Relaxed structures from a DFT study of interstitial O near the interface of amorphous La2O3 on amorphous SiO2

They can include metastable forms and reference structures, such as a clean host or a free molecule. Learned potentials proposed many of the starting structures, and made any amorphous part.

A periodic cell (La36O125Si35, charge -2), relaxed in r2SCAN:
196
Lattice="11 0 0 0 11 0 0 0 26.0342" pbc="T T T"
Si 1.374 3.906 0.034
La 4.908 10.444 0.119
O 5.721 8.086 0.244
O 1.037 8.217 0.32
La 1.34 0.888 0.464
O 7.411 10.85 0.597
O 9.984 0.429 0.803
La 8.746 3.011 0.788
O 2.736 3.346 0.794
O 0.135 3.296 0.875
La 10.353 6.466 0.899
O 3.012 10.488 1.1
La 2.853 6.998 1.395
O 6.105 3.247 1.497
O 8.817 4.972 2.177
La 7.266 8.958 2.448
O 5.376 10.527 2.435
O 9.534 8.247 2.498
O 0.947 6.113 2.551
La 6.475 5.319 2.736
O 8.622 2.049 2.831
O 1.3 0.955 2.884
O 4.111 5.654 2.883
La 10.072 0.035 3.296
La 2.689 3.743 3.342
La 6.374 1.512 3.412
O 2.845 8.288 3.361
La 3.098 10.63 3.528
O 4.059 2.093 4.027
O 6.41 7.455 3.967
La 0.191 7.541 4.202
La 9.567 3.866 4.301
O 7.928 10.235 4.296
O 6.946 4.08 4.491
O 0.414 9.805 4.815
O 0.948 3.609 4.872
La 4.05 7.089 4.942
O 10.074 1.579 5.043
O 3.555 4.832 5.526
O 9.998 5.828 5.57
O 6.444 1.505 5.702
La 1.185 1.441 5.911
O 1.835 7.288 5.976
La 7.446 8.541 6.039
O 2.943 10.723 6.106
La 5.352 3.497 6.178
La 8.497 1.02 6.576
La 1.436 5.089 6.744
O 5.289 8.196 6.769
La 1.32 9.286 7.095
O 8.846 3.205 7.426
O 7.341 10.265 7.564
O 10.733 0.139 7.659
La 8.81 5.657 7.749
O 9.019 7.993 7.693
O 1.47 2.808 7.752
La 4.871 10.471 7.776
O 6.314 4.961 7.934
O 5.019 2.029 8.242
O 10.929 5.291 8.566
O 2.942 9.26 8.613
O 2.895 5.427 8.773
La 4.732 6.96 9.084
La 7.033 3 9.159
La 9.331 9.82 9.169
La 10.56 2.885 9.255
La 3.184 3.015 9.366
O 5.374 9.199 9.741
O 8.772 1.341 9.814
O 8.64 4.559 10.039
La 1.154 6.092 10.423
O 0.191 8.669 10.455
O 2.594 1.179 10.726
O 1.177 3.714 10.71
La 2.605 9.751 10.889
O 6.042 6.561 11.106
O 3.141 7.28 11.069
O 8.558 9.77 11.351
O 6.633 2.873 11.451
O 4.118 3.885 11.51
La 6.322 9.005 11.782
La 7.894 5.312 12.051
La 8.386 1.151 12.183
Si 5.369 3.269 12.376
O 4.327 10.056 12.544
La 2.132 2.507 12.585
O 10.728 6.281 12.596
O 6.417 0.258 12.737
La 10.214 8.759 12.669
La 4.208 6.159 12.792
O 0.082 1.569 13.014
O 1.374 9.702 13.041
O 4.672 2.012 13.146
O 8.808 3.425 13.239
O 5.871 4.496 13.303
O 1.944 5.001 13.305
O 8.188 7.508 13.393
Si 4.856 0.34 13.47
Si 0.572 5.659 13.837
O 5.679 7.609 13.947
O 9.505 10.776 13.939
O 3.132 0.482 14.111
Si 10.599 0.861 14.395
Si 2.029 10.335 14.375
Si 7.132 7.713 14.612
Si 9.419 3.558 14.71
O 10.655 4.638 14.732
O 0.97 6.944 14.853
O 5.455 0.13 15.017
O 0.827 0.122 15.199
O 2.593 9.033 15.238
O 9.943 2.114 15.275
O 7.335 9.189 15.278
O 3.498 6.44 15.442
O 8.218 4.1 15.706
Si 2.241 7.526 15.67
O 7.433 6.636 15.811
Si 6.538 10.425 15.939
O 5.598 4.832 16.247
Si 7.212 5.158 16.396
O 7.652 0.472 16.54
Si 4.186 5.504 16.621
O 3.062 4.392 17.018
O 5.695 9.834 17.198
O 2.056 7.549 17.292
O 0.966 2.845 17.709
Si 8.221 1.093 17.904
O 4.399 6.505 17.884
O 9.835 1.295 18.011
O 7.564 5.114 18
O 7.515 2.516 18.238
Si 2.37 3.498 18.172
Si 3.221 7.493 18.421
O 3.432 2.336 18.545
Si 10.715 2.481 18.68
Si 5.204 9.758 18.7
O 3.832 8.924 18.792
O 9.738 3.769 18.867
Si 8.114 3.879 18.883
O 7.848 0.122 19.128
O 4.886 0.233 19.311
O 1.949 4.371 19.488
O 6.391 9.026 19.568
Si 3.797 1.325 19.752
O 2.612 6.871 19.759
O 0.297 2.074 20.15
Si 7.633 9.91 20.127
O 2.459 0.565 20.25
O 9.057 9.165 20.345
O 7.632 4.02 20.422
Si 2.467 5.481 20.54
O 4.409 2.244 20.946
Si 1.11 0.993 21.049
O 3.892 4.909 21.058
O 0.332 8.135 21.246
O 0.123 10.733 21.173
Si 10.302 9.37 21.383
O 7.083 10.503 21.529
Si 4.399 3.592 21.836
O 1.5 5.865 21.797
Si 7.451 3.794 22.001
O 2.898 8.043 22.194
Si 1.375 7.432 22.273
O 5.874 3.886 22.389
O 1.614 1.579 22.473
O 7.97 2.322 22.481
O 8.182 4.97 22.813
O 9.639 9.429 22.841
O 4.816 9.679 22.874
Si 6.351 10.177 22.903
O 3.463 3.375 23.138
Si 3.929 8.402 23.372
O 6.316 0.571 23.736
Si 2.442 2.213 23.728
O 7.194 9.055 23.707
O 4.954 7.23 23.781
O 0.899 7.757 23.776
Si 7.552 1.653 23.914
O 8.998 7.134 23.976
Si 8.767 8.712 23.966
Si 8.338 5.67 24.265
O 8.795 0.819 24.553
O 1.347 3 24.645
O 3.367 1.35 24.727
O 3.115 8.778 24.74
O 0.969 10.354 24.721
O 7.051 2.771 24.921
Si 1.404 8.857 24.935
O 6.892 5.959 24.976
O 9.259 4.914 25.298
Si 5.542 6.83 25.268
O 9.152 9.287 25.423
La 4.877 3.477 25.695
O 1.391 5.479 25.883
Si 8.839 10.834 25.895
O 4.55 5.766 25.954

A periodic cell (La36O125Si35, charge -2), relaxed in r2SCAN:
196
Lattice="11 0 0 0 11 0 0 0 26.0342" pbc="T T T"
Si 1.373 3.897 0.038
La 4.884 10.431 0.127
O 5.711 8.069 0.251
O 0.986 8.201 0.339
La 1.325 0.877 0.475
O 7.396 10.836 0.583
O 9.965 0.422 0.81
La 8.733 3.003 0.794
O 2.732 3.334 0.802
O 0.126 3.296 0.873
La 10.342 6.437 0.913
O 2.988 10.465 1.114
La 2.842 7.005 1.391
O 6.115 3.249 1.502
O 8.806 4.964 2.185
La 7.261 8.959 2.449
O 5.359 10.532 2.437
O 9.515 8.234 2.507
O 0.951 6.1 2.556
La 6.465 5.331 2.735
O 8.613 2.049 2.84
O 1.29 0.966 2.887
O 4.104 5.671 2.882
La 10.056 0.051 3.311
La 2.674 3.76 3.341
La 6.363 1.514 3.416
O 2.82 8.292 3.363
La 3.074 10.633 3.54
O 4.056 2.12 4.045
O 6.399 7.474 3.983
La 0.202 7.555 4.195
La 9.547 3.877 4.329
O 7.909 10.246 4.295
O 6.933 4.098 4.49
O 0.42 9.825 4.809
O 0.941 3.615 4.875
La 4.046 7.112 4.942
O 10.054 1.589 5.06
O 3.558 4.857 5.52
O 10.018 5.854 5.563
O 6.444 1.525 5.698
La 1.171 1.458 5.92
O 1.841 7.313 5.986
La 7.418 8.596 6.05
O 2.929 10.738 6.117
La 5.338 3.51 6.165
La 8.483 1.062 6.613
La 1.455 5.107 6.743
O 5.258 8.241 6.791
La 1.272 9.301 7.105
O 8.847 3.271 7.385
O 7.301 10.303 7.605
O 10.686 0.139 7.652
O 1.445 2.832 7.749
La 8.845 5.734 7.739
O 9.037 8.072 7.666
La 4.823 10.496 7.786
O 6.293 5.057 7.932
O 5.005 2.052 8.225
O 10.977 5.39 8.545
O 2.861 9.35 8.655
O 2.926 5.438 8.793
La 7.005 3.106 9.137
La 4.743 6.933 9.077
La 10.548 2.979 9.236
La 9.294 9.866 9.193
La 3.183 2.999 9.392
O 8.799 1.401 9.822
O 5.273 9.221 9.807
O 8.729 4.652 9.963
La 1.171 6.15 10.446
O 0.074 8.688 10.495
O 1.177 3.772 10.708
O 2.537 1.166 10.756
La 2.697 9.792 10.934
O 6.074 6.616 11.105
O 3.189 7.256 11.118
O 6.861 3.189 11.357
O 4.306 3.643 11.421
O 8.414 9.87 11.391
La 6.256 8.95 11.797
La 7.922 5.281 12.026
La 8.405 1.275 12.127
Si 5.512 3.007 12.433
O 4.508 10.358 12.53
O 6.052 1.33 12.559
La 2.052 2.559 12.586
O 10.715 6.317 12.628
La 10.17 8.8 12.665
La 4.287 5.946 12.772
O 0.048 1.478 13.006
O 1.421 9.643 13.056
O 8.911 3.425 13.232
O 1.954 5.039 13.243
O 5.952 4.362 13.306
O 8.156 7.559 13.378
O 4.286 2.309 13.516
Si 4.703 0.649 13.558
Si 0.589 5.673 13.832
O 5.646 7.566 13.922
O 9.369 10.813 13.943
O 3.115 0.399 14.284
Si 10.539 0.818 14.401
Si 1.993 10.259 14.433
Si 7.096 7.699 14.6
Si 9.478 3.55 14.72
O 10.737 4.598 14.731
O 5.717 0.277 14.824
O 0.982 6.904 14.892
O 0.729 0.006 15.197
O 9.971 2.101 15.294
O 2.578 8.98 15.301
O 7.266 9.162 15.306
O 3.525 6.387 15.445
O 8.273 4.108 15.694
Si 2.263 7.458 15.699
O 7.429 6.618 15.78
Si 6.549 10.47 15.905
O 5.635 4.791 16.255
Si 7.242 5.144 16.383
O 7.697 0.392 16.628
Si 4.222 5.46 16.626
O 3.095 4.356 17.028
O 5.5 10.005 17.057
O 2.083 7.459 17.323
O 0.986 2.833 17.722
Si 8.249 1.106 17.95
O 4.442 6.463 17.889
O 9.864 1.292 18.035
O 7.612 5.134 17.985
O 7.546 2.55 18.184
Si 2.386 3.49 18.187
Si 3.267 7.45 18.432
O 3.437 2.33 18.587
Si 5.188 9.794 18.599
Si 10.74 2.48 18.703
O 3.865 8.898 18.756
O 9.765 3.77 18.887
Si 8.142 3.894 18.872
O 4.884 0.216 19.325
O 7.873 0.258 19.263
O 6.475 9.069 19.313
O 1.951 4.391 19.481
Si 3.795 1.302 19.779
O 2.687 6.868 19.8
Si 7.628 9.915 20.077
O 0.324 2.077 20.172
O 2.458 0.532 20.265
O 9.058 9.179 20.3
O 7.639 4.013 20.408
Si 2.473 5.474 20.558
O 4.408 2.203 20.984
Si 1.116 0.976 21.067
O 3.876 4.868 21.09
O 0.312 8.131 21.246
O 0.111 10.731 21.189
Si 10.28 9.368 21.369
O 6.967 10.334 21.486
O 1.486 5.865 21.797
Si 4.406 3.558 21.861
Si 7.463 3.783 21.989
O 2.867 8.046 22.226
Si 1.345 7.428 22.284
O 5.888 3.869 22.38
O 1.632 1.557 22.489
O 7.987 2.313 22.469
O 8.187 4.961 22.805
O 9.583 9.418 22.813
Si 6.315 10.132 22.916
O 4.769 9.674 22.971
O 3.491 3.341 23.178
Si 3.889 8.376 23.418
O 6.328 0.56 23.683
O 7.167 9.036 23.743
Si 2.452 2.185 23.751
O 4.924 7.202 23.795
O 0.854 7.746 23.784
Si 7.556 1.64 23.897
O 8.984 7.124 23.975
Si 8.747 8.7 23.966
Si 8.33 5.657 24.262
O 8.795 0.809 24.548
O 1.352 2.98 24.654
O 0.954 10.337 24.73
O 3.365 1.315 24.756
O 3.073 8.717 24.791
O 7.041 2.748 24.91
O 6.879 5.941 24.966
Si 1.362 8.834 24.955
O 9.246 4.902 25.299
Si 5.533 6.811 25.277
O 9.156 9.282 25.414
La 4.878 3.463 25.707
O 1.394 5.469 25.882
Si 8.83 10.825 25.89
O 4.55 5.747 25.976

A periodic cell (La36O125Si35, charge -1, net moment 1 μB), relaxed in r2SCAN:
196
Lattice="11 0 0 0 11 0 0 0 26.0342" pbc="T T T"
Si 1.375 3.909 0.044
La 4.911 10.44 0.108
O 5.737 8.083 0.263
O 1.015 8.217 0.337
La 1.349 0.887 0.465
O 7.419 10.851 0.61
O 9.989 0.44 0.802
La 8.748 3.006 0.775
O 2.742 3.357 0.8
O 0.138 3.306 0.897
La 10.349 6.462 0.884
O 3.019 10.48 1.102
La 2.845 7.008 1.386
O 6.099 3.253 1.505
O 8.809 4.977 2.172
O 5.38 10.531 2.442
O 9.535 8.26 2.515
La 7.269 8.963 2.454
O 0.939 6.102 2.554
La 6.471 5.319 2.74
O 8.614 2.047 2.832
O 1.306 0.955 2.902
O 4.111 5.679 2.899
La 10.073 0.038 3.279
La 2.694 3.772 3.322
La 6.36 1.527 3.389
O 2.806 8.287 3.367
La 3.111 10.623 3.514
O 4.061 2.141 4.05
O 6.414 7.464 3.986
La 0.197 7.544 4.187
La 9.59 3.883 4.252
O 7.944 10.236 4.332
O 6.95 4.069 4.501
O 0.4 9.817 4.826
O 0.961 3.629 4.866
La 4.044 7.103 4.938
O 10.094 1.602 5.026
O 3.561 4.861 5.551
O 9.998 5.816 5.586
O 6.39 1.468 5.699
La 1.206 1.465 5.855
O 1.827 7.302 5.999
La 7.453 8.524 6.043
O 2.963 10.72 6.068
La 5.335 3.476 6.158
La 8.472 1.004 6.498
La 1.437 5.096 6.739
O 5.295 8.181 6.794
La 1.299 9.328 7.048
O 8.803 3.155 7.478
O 7.367 10.268 7.583
O 10.688 0.17 7.686
O 1.49 2.793 7.734
O 9.008 7.972 7.726
La 4.872 10.472 7.747
La 8.816 5.638 7.751
O 6.286 4.965 7.978
O 5.019 2.01 8.254
O 10.928 5.258 8.574
O 2.899 9.39 8.601
O 2.895 5.404 8.803
La 4.77 6.885 9.044
La 10.561 2.83 9.21
La 7.021 3 9.172
La 9.327 9.83 9.152
La 3.184 2.981 9.36
O 5.338 9.149 9.744
O 8.799 1.336 9.922
O 8.627 4.549 10.056
La 1.163 6.047 10.426
O 0.22 8.699 10.487
O 1.163 3.68 10.709
O 2.591 1.168 10.768
La 2.566 9.727 10.828
O 6.073 6.541 11.085
O 3.146 7.287 11.082
O 8.539 9.752 11.36
O 6.607 2.814 11.484
O 4.107 3.872 11.521
La 6.367 8.878 11.711
La 7.93 5.288 12.067
La 8.383 1.133 12.177
Si 5.358 3.279 12.395
O 6.257 0.198 12.638
La 2.077 2.518 12.568
O 10.693 6.279 12.598
O 4.399 10.175 12.557
La 10.227 8.754 12.67
La 4.187 6.145 12.797
O 0.045 1.53 13.004
O 1.425 9.69 13.049
O 4.649 2.068 13.244
O 8.799 3.373 13.242
O 5.881 4.517 13.29
O 1.922 5.013 13.262
O 8.165 7.522 13.372
Si 4.814 0.432 13.59
Si 0.553 5.654 13.828
O 5.657 7.643 13.907
O 9.472 10.762 13.947
O 3.168 0.418 14.204
Si 10.574 0.844 14.402
Si 2.016 10.297 14.418
Si 7.107 7.721 14.594
Si 9.412 3.535 14.714
O 10.656 4.606 14.706
O 0.958 6.923 14.856
O 5.585 0.257 15.034
O 0.812 0.107 15.197
O 9.939 2.097 15.287
O 2.574 9.001 15.274
O 7.313 9.193 15.268
O 3.491 6.415 15.44
O 8.216 4.107 15.687
Si 2.227 7.484 15.693
O 7.399 6.632 15.78
Si 6.582 10.44 15.974
O 5.597 4.815 16.243
Si 7.206 5.157 16.39
O 7.726 0.426 16.595
Si 4.186 5.482 16.627
O 3.062 4.372 17.017
O 5.661 9.869 17.176
O 2.046 7.499 17.311
O 0.969 2.843 17.728
O 4.401 6.489 17.883
Si 8.248 1.097 17.955
O 7.574 5.123 17.987
O 9.859 1.294 18.061
O 7.535 2.53 18.22
Si 2.373 3.497 18.188
Si 3.227 7.476 18.431
O 3.434 2.339 18.569
Si 10.727 2.495 18.717
Si 5.196 9.764 18.691
O 3.832 8.917 18.765
O 9.744 3.782 18.883
Si 8.12 3.891 18.883
O 7.841 0.169 19.197
O 4.875 0.226 19.322
O 1.949 4.39 19.487
O 6.404 9.032 19.523
Si 3.789 1.319 19.773
O 2.64 6.877 19.786
Si 7.625 9.909 20.138
O 0.311 2.101 20.188
O 2.448 0.558 20.262
O 9.053 9.17 20.346
O 7.622 4.023 20.418
Si 2.466 5.483 20.557
O 4.402 2.23 20.971
Si 1.108 0.995 21.071
O 3.882 4.896 21.078
O 0.104 10.747 21.188
O 0.334 8.148 21.255
Si 10.294 9.376 21.39
O 7.048 10.457 21.543
O 1.49 5.869 21.805
Si 4.397 3.582 21.854
Si 7.449 3.794 22
O 2.893 8.039 22.222
Si 1.365 7.435 22.287
O 5.875 3.882 22.397
O 1.624 1.568 22.496
O 7.969 2.321 22.479
O 8.179 4.971 22.813
O 9.622 9.421 22.846
O 4.799 9.678 22.937
Si 6.338 10.164 22.932
O 3.471 3.369 23.165
Si 3.919 8.386 23.406
O 6.316 0.571 23.743
Si 2.447 2.207 23.747
O 7.186 9.053 23.745
O 4.954 7.218 23.805
O 0.882 7.756 23.79
Si 7.553 1.653 23.912
O 8.991 7.129 24.003
Si 8.762 8.708 23.981
Si 8.335 5.66 24.27
O 8.795 0.82 24.556
O 1.346 2.991 24.664
O 0.976 10.352 24.733
O 3.37 1.346 24.752
O 3.103 8.744 24.778
O 7.055 2.77 24.924
Si 1.391 8.85 24.949
O 6.89 5.937 24.992
O 9.263 4.901 25.297
Si 5.551 6.825 25.29
O 9.162 9.289 25.434
La 4.883 3.484 25.682
O 1.39 5.482 25.887
Si 8.843 10.836 25.897
O 4.557 5.768 25.988

A periodic cell (La36O125Si35, charge -1, net moment 1 μB), relaxed in r2SCAN:
196
Lattice="11 0 0 0 11 0 0 0 26.0342" pbc="T T T"
Si 1.375 3.913 0.04
La 4.912 10.443 0.104
O 5.738 8.086 0.259
O 1.016 8.221 0.332
La 1.349 0.891 0.46
O 7.42 10.855 0.606
O 9.989 0.444 0.798
La 8.748 3.01 0.771
O 2.743 3.361 0.796
O 0.138 3.309 0.892
La 10.349 6.467 0.879
O 3.019 10.484 1.097
La 2.845 7.011 1.381
O 6.1 3.256 1.501
O 8.809 4.982 2.168
La 7.27 8.966 2.45
O 5.381 10.534 2.437
O 0.939 6.106 2.55
O 9.536 8.265 2.511
La 6.471 5.321 2.737
O 8.615 2.051 2.828
O 1.307 0.959 2.897
O 4.112 5.682 2.895
La 10.074 0.042 3.275
La 2.695 3.775 3.317
La 6.362 1.53 3.385
O 2.806 8.291 3.363
La 3.112 10.626 3.51
O 4.063 2.146 4.045
O 6.416 7.467 3.982
La 9.591 3.887 4.247
La 0.198 7.548 4.182
O 7.945 10.24 4.327
O 6.952 4.071 4.498
O 0.402 9.821 4.821
O 0.963 3.632 4.862
La 4.045 7.107 4.934
O 10.095 1.607 5.022
O 3.562 4.864 5.546
O 9.999 5.819 5.582
O 6.389 1.47 5.696
La 1.206 1.469 5.852
O 1.828 7.306 5.995
La 7.454 8.529 6.039
O 2.964 10.724 6.062
La 5.335 3.479 6.154
La 8.473 1.008 6.494
La 1.439 5.1 6.735
O 5.295 8.185 6.79
La 1.3 9.332 7.044
O 8.803 3.159 7.473
O 7.368 10.272 7.58
O 10.688 0.173 7.68
O 1.49 2.797 7.731
La 8.817 5.642 7.746
O 9.009 7.976 7.721
La 4.873 10.477 7.742
O 6.287 4.969 7.974
O 5.019 2.015 8.25
O 10.928 5.263 8.569
O 2.899 9.4 8.596
O 2.896 5.409 8.798
La 4.772 6.888 9.04
La 9.328 9.834 9.147
La 10.561 2.836 9.208
La 7.021 3.004 9.168
La 3.184 2.985 9.357
O 5.338 9.153 9.739
O 8.799 1.34 9.917
O 8.628 4.552 10.051
La 1.163 6.053 10.422
O 0.221 8.703 10.483
O 1.165 3.686 10.706
O 2.592 1.173 10.765
La 2.567 9.732 10.824
O 6.074 6.545 11.08
O 3.147 7.292 11.078
O 8.539 9.756 11.356
O 6.608 2.817 11.48
O 4.108 3.876 11.517
La 6.367 8.883 11.707
La 7.931 5.292 12.062
La 8.384 1.138 12.173
Si 5.359 3.283 12.392
O 6.259 0.201 12.639
La 2.078 2.523 12.565
O 10.694 6.283 12.594
O 4.4 10.18 12.553
La 10.228 8.758 12.666
La 4.188 6.149 12.793
O 0.046 1.536 13.001
O 1.425 9.695 13.045
O 4.65 2.073 13.241
O 8.8 3.378 13.238
O 5.883 4.522 13.286
O 1.924 5.018 13.258
O 8.166 7.525 13.367
Si 4.814 0.437 13.588
Si 0.554 5.658 13.824
O 5.657 7.647 13.902
O 9.473 10.767 13.942
O 3.167 0.423 14.199
Si 10.574 0.848 14.398
Si 2.016 10.302 14.414
Si 7.108 7.726 14.589
Si 9.412 3.539 14.709
O 10.657 4.609 14.702
O 0.958 6.927 14.852
O 5.58 0.259 15.033
O 0.812 0.111 15.194
O 9.939 2.102 15.284
O 2.574 9.006 15.27
O 7.314 9.198 15.261
O 3.492 6.42 15.436
O 8.216 4.113 15.682
Si 2.227 7.489 15.689
O 7.398 6.638 15.776
Si 6.582 10.443 15.97
O 5.597 4.819 16.238
Si 7.206 5.162 16.385
O 7.726 0.43 16.589
Si 4.186 5.487 16.623
O 3.062 4.376 17.011
O 5.666 9.869 17.173
O 2.047 7.504 17.306
O 0.97 2.846 17.723
Si 8.249 1.101 17.949
O 4.401 6.492 17.879
O 7.575 5.127 17.983
O 9.859 1.296 18.057
O 7.535 2.534 18.214
Si 2.373 3.501 18.183
Si 3.227 7.48 18.427
O 3.435 2.344 18.566
Si 10.728 2.498 18.712
Si 5.197 9.767 18.687
O 3.832 8.921 18.761
O 9.745 3.785 18.878
Si 8.121 3.895 18.878
O 7.84 0.172 19.191
O 4.875 0.23 19.315
O 1.948 4.395 19.481
O 6.404 9.036 19.523
Si 3.79 1.323 19.768
O 2.641 6.881 19.782
Si 7.626 9.914 20.134
O 0.312 2.105 20.183
O 2.45 0.563 20.257
O 9.054 9.175 20.341
O 7.623 4.026 20.413
Si 2.466 5.487 20.552
O 4.404 2.233 20.967
Si 1.109 0.998 21.066
O 3.881 4.898 21.072
O 0.106 10.75 21.185
O 0.334 8.151 21.251
Si 10.295 9.38 21.386
O 7.051 10.464 21.539
Si 4.398 3.586 21.848
O 1.491 5.873 21.801
Si 7.45 3.798 21.995
O 2.893 8.043 22.217
Si 1.366 7.439 22.282
O 5.876 3.887 22.392
O 1.625 1.572 22.491
O 7.969 2.325 22.475
O 8.181 4.974 22.809
O 9.622 9.425 22.841
O 4.8 9.682 22.931
Si 6.339 10.169 22.927
O 3.473 3.373 23.16
Si 3.92 8.39 23.4
O 6.316 0.575 23.74
Si 2.448 2.212 23.742
O 7.186 9.057 23.74
O 4.955 7.223 23.8
O 0.883 7.76 23.785
Si 7.553 1.657 23.907
O 8.99 7.133 23.998
Si 8.762 8.712 23.976
Si 8.335 5.664 24.265
O 8.795 0.824 24.552
O 3.371 1.35 24.748
O 1.347 2.995 24.659
O 0.976 10.356 24.729
O 3.104 8.749 24.773
O 7.055 2.775 24.919
Si 1.392 8.854 24.945
O 6.89 5.94 24.986
O 9.263 4.905 25.292
Si 5.551 6.828 25.284
O 9.163 9.293 25.429
La 4.884 3.488 25.678
O 1.39 5.486 25.883
Si 8.844 10.84 25.893
O 4.556 5.772 25.982

A periodic cell (La36O125Si35), relaxed in r2SCAN:
196
Lattice="11 0 0 0 11 0 0 0 26.0342" pbc="T T T"
Si 1.396 3.892 0.059
La 4.954 10.438 0.069
O 5.755 8.08 0.279
O 1.038 8.203 0.342
La 1.365 0.866 0.444
O 7.439 10.834 0.607
O 10.005 0.423 0.817
La 8.778 2.979 0.772
O 2.767 3.342 0.81
O 0.164 3.29 0.922
La 10.385 6.448 0.887
O 3.069 10.495 1.094
La 2.87 7.011 1.383
O 6.098 3.213 1.521
O 8.829 4.97 2.187
La 7.296 8.957 2.441
O 5.425 10.534 2.45
O 0.971 6.106 2.569
O 9.595 8.331 2.586
La 6.485 5.276 2.714
O 8.64 2.014 2.843
O 1.313 0.885 2.926
O 4.139 5.682 2.913
La 10.095 0.002 3.287
La 2.734 3.784 3.312
La 6.406 1.511 3.421
O 2.825 8.299 3.388
La 3.174 10.627 3.464
O 6.47 7.424 3.959
O 4.068 2.128 4.09
La 0.239 7.542 4.214
La 9.617 3.882 4.251
O 7.955 10.259 4.34
O 6.955 3.96 4.484
O 0.989 3.645 4.847
La 4.106 7.113 4.929
O 10.127 1.596 5.031
O 0.412 9.786 5.002
O 3.596 4.878 5.565
O 10.024 5.829 5.582
O 6.314 1.309 5.827
La 1.244 1.494 5.818
La 7.532 8.49 6.016
O 1.879 7.357 6.079
O 3.023 10.735 6.1
La 5.351 3.493 6.157
La 8.546 0.99 6.523
La 1.456 5.104 6.746
O 5.391 8.196 6.716
La 1.431 9.373 7.063
O 8.804 3.16 7.425
La 5.065 10.749 7.397
O 7.409 10.266 7.616
O 10.799 0.131 7.685
O 1.496 2.803 7.712
La 8.844 5.643 7.763
O 9.016 7.958 7.754
O 6.244 4.976 7.962
O 5.003 2.03 8.229
O 10.949 5.255 8.571
O 3.43 9.176 8.708
O 2.921 5.383 8.779
La 4.745 6.78 8.979
La 10.581 2.833 9.228
La 7.054 2.987 9.155
La 9.399 9.816 9.174
La 3.165 2.964 9.38
O 4.657 9.384 9.517
O 8.796 1.341 9.847
O 8.621 4.563 10.025
La 1.148 6.044 10.471
O 0.244 8.737 10.454
O 2.515 1.157 10.745
O 1.162 3.689 10.704
O 6.052 6.691 10.998
La 2.51 9.786 10.989
O 3.108 7.264 11.061
O 8.479 9.723 11.32
O 6.611 2.875 11.432
O 4.087 3.898 11.489
La 6.283 8.983 11.797
La 7.896 5.323 12.039
La 8.367 1.162 12.191
Si 5.344 3.284 12.349
O 4.31 10.037 12.527
La 2.093 2.526 12.615
O 10.659 6.302 12.601
O 6.38 0.23 12.669
La 10.16 8.768 12.694
La 4.149 6.175 12.8
O 0.063 1.558 13.004
O 4.655 2.017 13.115
O 1.338 9.685 13.079
O 8.794 3.445 13.212
O 5.85 4.538 13.242
O 1.895 5.049 13.235
O 8.113 7.562 13.349
Si 4.837 0.343 13.451
Si 0.532 5.684 13.833
O 5.641 7.678 13.881
O 9.489 10.769 13.924
O 3.115 0.469 14.08
Si 10.577 0.864 14.394
Si 2.008 10.335 14.405
Si 7.081 7.742 14.602
Si 9.392 3.568 14.697
O 10.647 4.63 14.712
O 0.949 6.957 14.845
O 5.466 0.161 14.977
O 0.81 0.143 15.204
O 9.9 2.115 15.247
O 2.575 9.037 15.254
O 7.295 9.204 15.278
O 3.473 6.436 15.429
O 8.19 4.12 15.672
Si 2.22 7.524 15.684
O 7.375 6.635 15.761
Si 6.51 10.45 15.948
O 5.57 4.829 16.224
Si 7.179 5.162 16.385
O 7.632 0.477 16.558
Si 4.161 5.497 16.622
O 3.038 4.388 17.012
O 5.629 9.872 17.177
O 2.04 7.539 17.3
O 0.952 2.848 17.718
Si 8.204 1.108 17.923
O 4.384 6.505 17.873
O 9.817 1.313 18.007
O 7.547 5.125 17.981
O 7.495 2.535 18.236
Si 2.36 3.493 18.18
Si 3.212 7.491 18.431
O 3.428 2.336 18.547
Si 10.697 2.493 18.69
Si 5.186 9.767 18.698
O 3.822 8.922 18.795
O 9.72 3.784 18.867
Si 8.098 3.896 18.883
O 7.842 0.15 19.16
O 4.874 0.232 19.333
O 1.953 4.367 19.499
O 6.4 9.031 19.521
Si 3.784 1.33 19.762
O 2.613 6.869 19.771
Si 7.632 9.904 20.12
O 0.275 2.084 20.161
O 2.441 0.577 20.257
O 9.061 9.169 20.343
O 7.618 4.037 20.427
Si 2.465 5.477 20.551
O 4.393 2.248 20.959
Si 1.094 1.005 21.056
O 3.89 4.914 21.081
O 0.109 10.746 21.199
O 0.352 8.149 21.256
Si 10.304 9.372 21.384
O 7.063 10.452 21.535
Si 4.398 3.594 21.848
O 1.495 5.861 21.807
Si 7.45 3.793 22.004
O 2.914 8.019 22.23
Si 1.379 7.427 22.282
O 5.875 3.875 22.412
O 1.607 1.592 22.484
O 7.974 2.32 22.485
O 8.183 4.958 22.836
O 9.641 9.403 22.848
Si 6.365 10.146 22.925
O 4.825 9.658 22.962
O 3.472 3.379 23.165
Si 3.94 8.363 23.413
Si 2.446 2.212 23.731
O 7.21 9.034 23.744
O 6.346 0.548 23.754
O 4.97 7.194 23.829
O 0.9 7.743 23.792
Si 7.574 1.642 23.913
O 9.02 7.112 24.03
Si 8.786 8.69 23.982
Si 8.357 5.644 24.288
O 8.824 0.822 24.568
O 3.373 1.343 24.733
O 1.355 2.982 24.679
O 0.993 10.335 24.745
O 3.123 8.727 24.787
O 7.073 2.748 24.941
Si 1.411 8.83 24.947
O 6.92 5.928 25.028
O 9.287 4.883 25.318
Si 5.576 6.813 25.31
O 9.185 9.276 25.438
La 4.899 3.466 25.659
O 1.411 5.468 25.914
Si 8.867 10.823 25.896
O 4.595 5.752 26.027
